Computed values

| formula | space group | functional | result | measured |
|---|---|---|---|---|
| monoclinic Cu₂HfI₆ | P2₁/c | r2SCAN+D4 | shear modulus 7 GPa; Young's modulus 17 GPa | - |
| rhombohedral cadmium selenogallate | R3 | r2SCAN with spin-orbit coupling | band gap with spin-orbit coupling in r2SCAN 1.81 eV | CdGa2Se4 (I-4): band gap 2.43 eV (single crystal, photoelectric measurements) |